- negatively charged NV center in diamond with back-site silicon, a strain of (+0.1%, +0.1%, 0%) and isotopic abundances of 0.65% ¹³C and 6% ²⁹Si: r2SCAN with core polarisation isotropic part of the ¹³C hyperfine tensor at C1 155 MHz
- NV defect (q = −1) in 3C-SiC with strain components of +2%, +2% and +2% and isotopic fractions of 2.7% carbon-13 and 7% silicon-29: VASP (PBE) and PyCCE isotropic part of the ¹³C hyperfine tensor at C1 34.2 MHz, mean number of nuclear memory spins per centre 0.956, T2,Ramsey 1.54 µs, T2 (Hahn echo) 1.02 ms
- negatively charged NV center with a back tin atom in cubic SiC at ¹³C and ²⁹Si abundances of 1.9% and 1.8%: VASP (PBE) and PyCCE isotropic part of the ¹³C hyperfine tensor at C1 60.1 MHz, mean number of nuclear memory spins per centre 0.325, T2,Ramsey 2.59 µs, T2 (Hahn echo) 1.72 ms